Relaxed structures from a DFT study of In on Zn's site at the Zn core of the 30° Shockley partial in ZnSe (F-43m)

They can include metastable forms and reference structures, such as a clean host or a free molecule. Learned potentials proposed many of the starting structures, and made any amorphous part.

The defect in the dipole's cell (InSe288Zn287, net moment 1 μB), relaxed in r2SCAN:
576
Lattice="21.4935 -19.6491 0.9503 20.2659 19.6491 -1.1305 0 0 16.0278" pbc="T T T"
Se 11.009 9.366 -0.533
Se 24.92 9.486 -0.459
Zn 27.241 10.285 -0.532
Se 27.238 12.709 -0.489
Se 15.688 6.109 -0.377
Se 22.652 6.144 -0.359
Se 17.987 9.385 -0.378
Zn 13.33 10.173 -0.436
Zn 20.297 10.216 -0.38
Se 13.358 12.649 -0.433
Se 20.313 12.668 -0.356
Zn 15.686 13.457 -0.363
Zn 22.626 13.516 -0.39
Zn 17.995 6.927 -0.346
Se 22.664 15.96 -0.32
Zn 18.075 16.759 -0.272
Se 25.252 -0.434 -0.06
Zn 20.607 0.402 -0.079
Zn 27.521 0.384 -0.1
Zn 13.693 0.388 -0.031
Se 16.163 -3.695 0.148
Se 23.119 -3.69 0.1
Zn 18.448 -2.87 0.087
Zn 25.428 -2.9 0.129
Se 30.212 -3.651 0.24
Se 13.92 -6.969 0.328
Se 27.867 -6.96 0.253
Zn 30.191 -6.153 0.331
Zn 11.547 -2.861 0.288
Zn 9.295 -6.135 0.538
Se 9.274 -3.723 0.613
Zn 32.56 -2.928 0.575
Se 37.233 -3.725 0.66
Zn 4.725 -2.843 0.745
Se 32.773 -0.427 0.849
Se 39.69 -0.429 0.803
Se 4.805 -0.396 0.853
Zn 2.541 0.433 0.95
Zn 37.415 0.412 0.853
Zn 9.39 0.279 1.049
Se 37.584 2.86 1.055
Zn 5.123 3.675 1.192
Zn 33.08 3.79 1.2
Se 33.06 6.205 1.267
Zn 30.747 0.655 1.406
Se 9.816 2.76 1.366
Se 30.746 3.024 1.448
Zn 7.519 6.889 1.401
Zn 28.453 7.095 1.446
Se 12.165 6.038 1.538
Se 28.427 9.507 1.463
Zn 26.085 13.525 1.531
Zn 12.17 3.53 1.592
Se 26.096 6.443 1.563
Zn 14.476 6.879 1.614
Se 14.493 9.356 1.574
Se 21.464 9.403 1.623
Zn 16.81 10.181 1.623
Zn 23.763 10.255 1.577
Se 16.839 12.646 1.639
Se 23.769 12.693 1.606
Se 16.949 2.848 1.727
Se 23.759 2.802 1.747
Zn 19.239 3.67 1.748
In 26.222 3.787 1.688
Se 19.183 6.123 1.665
Zn 21.479 6.957 1.65
Zn 19.16 13.478 1.653
Se 19.21 15.934 1.722
Zn 21.537 16.785 1.697
Se 21.773 -0.444 1.944
Zn 17.146 0.398 1.92
Zn 24.059 0.357 1.935
Se 14.881 -0.427 1.975
Se 28.72 -0.433 1.955
Se 24.252 -16.764 2.105
Zn 19.643 -15.945 2.131
Se 19.621 -3.695 2.101
Zn 14.977 -2.868 2.14
Zn 21.92 -2.895 2.092
Se 19.7 -13.495 2.207
Se 26.659 -13.505 2.225
Zn 22.026 -12.675 2.189
Se 22.041 -10.218 2.212
Zn 17.412 -9.395 2.248
Zn 24.364 -9.416 2.229
Se 17.38 -6.954 2.229
Se 24.355 -6.952 2.195
Zn 26.677 -6.165 2.241
Zn 19.685 -6.143 2.182
Se 26.642 -3.689 2.154
Zn 28.97 -2.923 2.2
Zn 15.12 -12.645 2.29
Se 29.019 -10.27 2.32
Se 15.101 -10.216 2.326
Zn 12.76 -6.126 2.333
Se 12.708 -3.711 2.286
Zn 31.34 -9.46 2.405
Se 31.358 -6.97 2.354
Zn 10.482 -9.358 2.477
Se 10.455 -6.944 2.527
Zn 33.691 -6.192 2.515
Se 33.737 -3.71 2.581
Zn 8.135 -2.818 2.627
Se 5.828 -3.698 2.733
Zn 36.09 -2.909 2.666
Se 36.237 -0.441 2.842
Zn 40.858 0.42 2.816
Se 1.377 -0.408 2.944
Zn 6.015 0.371 2.863
Zn 33.995 0.456 2.875
Se 8.225 -0.46 2.979
Zn 36.48 3.714 3.07
Se 6.263 2.843 3.195
Se 34.155 2.883 3.179
Zn 31.905 7.023 3.288
Zn 8.663 3.5 3.383
Se 8.671 6.028 3.408
Se 29.577 6.224 3.439
Zn 29.601 3.813 3.5
Zn 10.987 6.865 3.518
Se 11.005 9.356 3.47
Zn 27.24 10.282 3.486
Se 27.237 12.705 3.522
Se 13.43 2.795 3.634
Se 15.685 6.102 3.627
Zn 24.915 7.052 3.643
Se 17.986 9.382 3.628
Se 24.922 9.476 3.595
Zn 13.326 10.168 3.568
Zn 20.296 10.214 3.631
Se 13.356 12.646 3.573
Zn 15.684 13.456 3.642
Zn 22.626 13.514 3.62
Zn 15.72 3.636 3.704
Se 22.655 6.138 3.66
Zn 17.992 6.923 3.661
Se 20.312 12.666 3.652
Se 22.664 15.958 3.69
Zn 18.075 16.758 3.733
Se 20.41 2.848 3.776
Zn 22.681 3.693 3.778
Se 11.442 -0.51 3.858
Se 18.322 -0.423 3.943
Zn 20.601 0.399 3.932
Se 27.44 2.772 3.87
Se 25.258 -0.448 3.957
Zn 13.651 0.322 3.982
Zn 27.539 0.348 4.001
Se 20.77 -16.776 4.126
Zn 23.107 -15.948 4.111
Se 23.117 -3.697 4.109
Zn 18.442 -2.871 4.095
Zn 25.427 -2.91 4.141
Se 23.171 -13.49 4.189
Zn 18.565 -12.667 4.218
Zn 25.506 -12.688 4.222
Se 18.566 -10.22 4.246
Se 25.528 -10.221 4.238
Zn 20.882 -9.406 4.216
Se 20.86 -6.954 4.189
Zn 23.173 -6.155 4.193
Zn 16.212 -6.129 4.234
Se 16.154 -3.69 4.153
Se 30.209 -3.647 4.249
Se 16.244 -13.494 4.281
Zn 13.943 -9.392 4.339
Zn 27.86 -9.434 4.305
Se 13.915 -6.964 4.332
Se 27.865 -6.953 4.26
Zn 30.191 -6.149 4.337
Zn 11.564 -2.842 4.328
Se 11.626 -10.203 4.464
Zn 9.29 -6.122 4.552
Se 9.272 -3.716 4.612
Zn 32.558 -2.927 4.583
Se 37.232 -3.727 4.665
Zn 4.724 -2.845 4.757
Se 39.69 -0.429 4.808
Se 4.804 -0.398 4.876
Se 32.777 -0.429 4.855
Zn 37.415 0.412 4.859
Zn 2.54 0.431 4.961
Se 37.585 2.86 5.061
Zn 5.111 3.679 5.184
Zn 33.117 3.796 5.216
Se 33.066 6.21 5.273
Zn 30.759 0.663 5.434
Se 9.896 2.765 5.439
Zn 7.512 6.902 5.376
Se 30.798 3.028 5.485
Se 12.184 6.081 5.543
Zn 28.407 7.033 5.461
Se 28.404 9.453 5.471
Zn 26.091 13.53 5.539
Zn 12.203 3.6 5.589
Se 26.124 6.156 5.587
Zn 14.497 6.897 5.618
Se 14.499 9.369 5.58
Se 21.461 9.404 5.635
Zn 16.815 10.187 5.628
Zn 23.756 10.271 5.605
Se 16.84 12.65 5.645
Se 23.771 12.705 5.621
Se 16.937 2.846 5.734
Zn 26.155 3.72 5.741
Se 19.177 6.123 5.674
Zn 21.474 6.955 5.665
Zn 19.161 13.48 5.66
Se 19.209 15.936 5.729
Zn 21.534 16.785 5.704
Zn 10.273 0.278 5.767
Se 23.895 2.852 5.76
Zn 19.225 3.669 5.764
Se 21.789 -0.424 5.948
Zn 17.144 0.397 5.934
Zn 24.068 0.403 5.936
Se 28.763 -0.462 6.02
Se 14.88 -0.434 5.993
Se 24.246 -16.764 6.112
Zn 19.645 -15.945 6.137
Se 19.629 -3.686 6.106
Zn 21.928 -2.877 6.097
Se 19.701 -13.495 6.214
Se 26.656 -13.502 6.226
Zn 22.027 -12.675 6.197
Se 22.041 -10.218 6.22
Zn 24.365 -9.417 6.238
Se 24.355 -6.953 6.205
Se 17.384 -6.949 6.234
Zn 19.689 -6.135 6.188
Se 26.647 -3.691 6.165
Zn 14.981 -2.873 6.159
Zn 28.984 -2.943 6.233
Zn 15.124 -12.639 6.296
Se 29.018 -10.262 6.318
Se 15.104 -10.21 6.332
Zn 17.415 -9.39 6.255
Zn 12.752 -6.152 6.348
Zn 26.677 -6.166 6.253
Se 12.715 -3.734 6.304
Zn 31.342 -9.462 6.409
Se 31.357 -6.971 6.36
Zn 10.458 -9.39 6.483
Se 10.445 -6.97 6.53
Zn 33.69 -6.194 6.522
Se 33.738 -3.71 6.587
Zn 8.165 -2.852 6.647
Se 5.842 -3.689 6.742
Zn 36.091 -2.911 6.672
Se 36.241 -0.443 6.849
Zn 40.854 0.421 6.822
Se 8.213 -0.435 6.906
Zn 5.981 0.445 6.872
Zn 33.999 0.453 6.882
Se 1.371 -0.407 6.951
Zn 36.493 3.716 7.081
Se 6.274 2.885 7.193
Se 34.174 2.879 7.196
Zn 31.91 7.026 7.296
Zn 8.671 3.617 7.37
Se 8.665 6.098 7.402
Se 29.587 6.233 7.449
Zn 29.564 3.826 7.482
Zn 10.999 6.875 7.532
Se 11.009 9.364 7.478
Zn 27.236 10.267 7.488
Se 27.235 12.692 7.527
Se 13.438 2.824 7.641
Se 15.685 6.109 7.637
Zn 24.949 6.985 7.597
Se 17.982 9.385 7.637
Se 24.933 9.422 7.581
Zn 13.329 10.172 7.576
Zn 20.292 10.216 7.639
Se 13.357 12.649 7.579
Zn 15.685 13.457 7.649
Zn 22.622 13.518 7.632
Se 27.349 2.879 7.717
Zn 15.737 3.646 7.72
Se 22.66 6.134 7.662
Zn 17.993 6.928 7.671
Se 20.309 12.668 7.659
Se 22.662 15.961 7.697
Zn 18.075 16.759 7.741
Se 20.432 2.853 7.772
Zn 22.713 3.687 7.753
Se 11.45 -0.467 7.938
Se 18.332 -0.421 7.949
Zn 20.609 0.405 7.937
Se 25.253 -0.43 7.957
Zn 13.691 0.385 7.984
Zn 27.5 0.45 7.952
Se 20.771 -16.775 8.133
Zn 23.109 -15.947 8.12
Se 23.122 -3.686 8.114
Zn 18.449 -2.869 8.102
Zn 25.432 -2.892 8.143
Se 23.174 -13.489 8.197
Zn 18.566 -12.664 8.225
Zn 25.511 -12.693 8.232
Se 25.53 -10.224 8.247
Zn 20.883 -9.401 8.223
Se 20.862 -6.948 8.195
Zn 16.215 -6.133 8.241
Zn 23.174 -6.145 8.198
Se 16.164 -3.695 8.163
Se 16.247 -13.492 8.287
Se 18.567 -10.217 8.253
Zn 13.942 -9.396 8.347
Zn 27.864 -9.446 8.317
Se 13.918 -6.97 8.343
Se 27.867 -6.961 8.27
Se 30.219 -3.662 8.272
Zn 11.545 -2.866 8.303
Zn 30.194 -6.162 8.351
Se 11.624 -10.202 8.472
Zn 9.29 -6.145 8.554
Se 9.271 -3.731 8.627
Zn 32.565 -2.929 8.592
Se 37.233 -3.726 8.672
Zn 4.723 -2.844 8.761
Se 39.692 -0.429 8.816
Se 4.804 -0.397 8.868
Se 32.774 -0.428 8.862
Zn 37.417 0.412 8.866
Zn 2.54 0.433 8.963
Zn 9.39 0.276 9.064
Se 37.594 2.86 9.071
Zn 5.123 3.674 9.206
Zn 33.094 3.793 9.211
Se 33.066 6.207 9.28
Zn 30.748 0.661 9.415
Se 9.814 2.757 9.38
Zn 7.518 6.887 9.415
Se 30.768 3.027 9.462
Zn 28.409 7.036 9.466
Se 28.405 9.457 9.479
Zn 26.082 13.517 9.544
Zn 12.166 3.528 9.605
Se 12.163 6.037 9.551
Se 26.126 6.167 9.594
Zn 14.473 6.878 9.627
Se 14.49 9.356 9.587
Se 21.461 9.4 9.637
Zn 16.805 10.182 9.636
Zn 23.766 10.24 9.589
Se 23.769 12.68 9.618
Se 16.95 2.847 9.74
Zn 26.154 3.734 9.679
Se 19.181 6.122 9.678
Zn 21.481 6.952 9.663
Se 16.835 12.647 9.653
Zn 19.155 13.48 9.666
Se 19.208 15.936 9.737
Zn 21.533 16.79 9.711
Se 23.895 2.858 9.762
Zn 19.242 3.669 9.761
Zn 17.146 0.397 9.934
Zn 24.067 0.413 9.94
Se 14.88 -0.429 9.989
Se 21.79 -0.421 9.956
Se 28.724 -0.424 9.973
Se 24.251 -16.763 10.119
Zn 19.65 -15.943 10.145
Se 19.632 -3.684 10.115
Zn 21.93 -2.874 10.104
Se 19.703 -13.493 10.22
Se 26.659 -13.506 10.239
Zn 22.028 -12.672 10.203
Se 22.043 -10.215 10.226
Zn 24.365 -9.412 10.243
Se 17.385 -6.949 10.243
Se 24.357 -6.948 10.21
Zn 19.69 -6.133 10.196
Se 26.644 -3.683 10.169
Zn 14.973 -2.872 10.154
Zn 28.97 -2.914 10.22
Zn 15.125 -12.643 10.303
Se 29.02 -10.272 10.334
Se 15.104 -10.212 10.34
Zn 17.415 -9.39 10.262
Zn 26.678 -6.16 10.256
Zn 12.749 -6.136 10.348
Se 12.704 -3.719 10.3
Zn 31.342 -9.467 10.42
Se 31.362 -6.979 10.37
Zn 10.459 -9.385 10.492
Se 10.445 -6.965 10.541
Zn 33.693 -6.195 10.53
Se 33.743 -3.712 10.595
Zn 8.133 -2.823 10.64
Se 5.826 -3.705 10.746
Zn 36.094 -2.91 10.68
Zn 40.856 0.422 10.83
Se 36.241 -0.442 10.855
Zn 6.015 0.37 10.878
Zn 33.998 0.454 10.886
Se 8.223 -0.465 10.993
Se 1.376 -0.404 10.958
Zn 36.49 3.715 11.083
Se 6.262 2.841 11.21
Se 34.168 2.881 11.187
Zn 31.912 7.027 11.301
Zn 8.663 3.499 11.397
Se 8.671 6.027 11.422
Zn 29.562 3.828 11.471
Se 29.589 6.235 11.456
Zn 10.987 6.863 11.533
Se 11.006 9.354 11.486
Zn 27.236 10.269 11.494
Se 27.235 12.693 11.533
Se 13.427 2.794 11.647
Se 15.682 6.102 11.639
Zn 24.947 6.991 11.595
Se 17.981 9.383 11.64
Se 24.932 9.427 11.584
Zn 13.326 10.167 11.583
Zn 20.291 10.215 11.639
Se 13.356 12.645 11.588
Zn 22.621 13.519 11.623
Se 27.345 2.881 11.656
Zn 15.716 3.636 11.714
Zn 22.711 3.691 11.749
Se 22.659 6.137 11.668
Zn 17.989 6.924 11.67
Se 20.309 12.667 11.663
Zn 15.684 13.456 11.658
Se 22.662 15.962 11.7
Zn 18.074 16.759 11.748
Se 20.432 2.853 11.778
Se 11.441 -0.513 11.871
Zn 20.605 0.405 11.942
Zn 27.5 0.455 11.942
Se 18.326 -0.419 11.956
Se 25.254 -0.427 11.962
Zn 13.65 0.321 11.995
Se 20.771 -16.775 12.142
Zn 23.108 -15.948 12.126
Se 23.123 -3.685 12.121
Zn 18.444 -2.867 12.108
Se 23.171 -13.489 12.203
Zn 18.567 -12.664 12.232
Zn 25.506 -12.688 12.236
Zn 20.884 -9.401 12.229
Se 20.863 -6.948 12.202
Zn 16.212 -6.127 12.247
Zn 23.176 -6.145 12.205
Se 16.156 -3.688 12.166
Zn 25.432 -2.89 12.151
Se 16.248 -13.493 12.294
Se 18.568 -10.217 12.26
Se 25.528 -10.22 12.251
Zn 27.86 -9.434 12.319
Se 13.915 -6.962 12.345
Se 27.866 -6.953 12.274
Zn 30.194 -6.156 12.35
Se 30.218 -3.657 12.256
Zn 11.562 -2.845 12.341
Zn 13.942 -9.39 12.351
Se 11.626 -10.201 12.478
Zn 9.286 -6.129 12.564
Se 9.271 -3.722 12.624
Zn 32.564 -2.929 12.596
Se 37.233 -3.727 12.681
Zn 4.723 -2.845 12.769
Se 39.689 -0.428 12.822
Se 4.803 -0.398 12.889
Se 32.782 -0.431 12.868
Zn 37.414 0.413 12.873
Zn 2.54 0.432 12.975
Se 37.584 2.861 13.079
Zn 5.112 3.679 13.198
Zn 33.108 3.793 13.208
Se 33.068 6.209 13.287
Zn 30.753 0.655 13.412
Se 30.786 3.022 13.439
Zn 7.512 6.902 13.39
Se 9.897 2.765 13.453
Zn 28.411 7.038 13.47
Se 28.405 9.458 13.485
Zn 26.092 13.532 13.546
Zn 12.203 3.6 13.603
Zn 26.146 3.736 13.612
Se 12.184 6.081 13.558
Se 26.125 6.17 13.596
Zn 14.497 6.897 13.632
Se 14.499 9.369 13.595
Se 21.46 9.406 13.639
Zn 16.816 10.187 13.643
Zn 23.754 10.277 13.573
Se 23.77 12.71 13.617
Se 16.936 2.846 13.74
Se 19.174 6.125 13.681
Zn 21.471 6.958 13.661
Se 16.84 12.65 13.66
Zn 19.161 13.48 13.673
Se 19.209 15.936 13.743
Zn 21.534 16.786 13.718
Zn 10.274 0.278 13.78
Se 23.894 2.858 13.762
Zn 19.224 3.67 13.756
Se 28.737 -0.455 13.946
Zn 17.144 0.398 13.945
Zn 24.066 0.41 13.942
Se 14.881 -0.433 14.005
Se 21.789 -0.421 13.962
Se 24.246 -16.764 14.127
Se 19.63 -3.684 14.119
Zn 21.929 -2.875 14.11
Zn 19.643 -15.945 14.154
Se 19.701 -13.494 14.228
Se 26.656 -13.502 14.24
Zn 22.027 -12.675 14.211
Se 22.042 -10.218 14.233
Se 24.355 -6.951 14.217
Se 17.385 -6.949 14.247
Zn 19.69 -6.133 14.202
Se 26.644 -3.688 14.175
Zn 14.982 -2.871 14.172
Zn 28.977 -2.936 14.215
Zn 15.125 -12.64 14.309
Se 29.018 -10.262 14.332
Se 15.104 -10.21 14.344
Zn 17.416 -9.389 14.267
Zn 24.365 -9.416 14.251
Zn 26.677 -6.165 14.265
Se 12.715 -3.732 14.317
Zn 31.342 -9.463 14.425
Se 31.358 -6.973 14.375
Zn 12.753 -6.15 14.362
Zn 10.46 -9.387 14.497
Se 10.446 -6.968 14.544
Zn 33.691 -6.194 14.537
Se 33.739 -3.711 14.602
Zn 8.165 -2.851 14.659
Zn 36.091 -2.909 14.687
Se 5.843 -3.687 14.753
Zn 40.853 0.421 14.837
Se 8.214 -0.433 14.918
Se 36.238 -0.441 14.863
Zn 5.982 0.446 14.885
Zn 33.996 0.457 14.896
Se 1.37 -0.407 14.966
Zn 36.478 3.714 15.094
Se 6.275 2.886 15.207
Se 34.152 2.884 15.203
Zn 31.912 7.028 15.307
Zn 8.672 3.618 15.384
Se 8.665 6.099 15.416
Se 27.418 2.799 15.515
Zn 29.607 3.821 15.452
Se 29.588 6.231 15.462
Zn 11 6.876 15.547
Zn 24.906 7.064 15.539
Se 13.442 2.826 15.654
Zn 15.741 3.647 15.731
Zn 22.677 3.699 15.723
Se 20.408 2.851 15.774
Se 11.451 -0.463 15.951
Se 18.33 -0.422 15.962
Se 20.77 -16.775 16.149
Zn 23.107 -15.947 16.135
Se 23.173 -13.489 16.211
Zn 18.564 -12.666 16.239
Zn 25.511 -12.692 16.245
Zn 20.881 -9.404 16.236
Se 20.86 -6.951 16.209
Zn 23.173 -6.15 16.211
Se 16.244 -13.494 16.302
Se 18.565 -10.219 16.267
Se 25.529 -10.224 16.26
Zn 27.864 -9.445 16.33
Zn 16.216 -6.133 16.254
Zn 13.946 -9.395 16.359
Se 11.628 -10.199 16.485
